First-principles data

| crystal | symmetry | theory | cell volume per atom [Å3/atom] |
|---|---|---|---|
| InGaAl2As2Sb2 | #6 | GGA-PBE | 28 |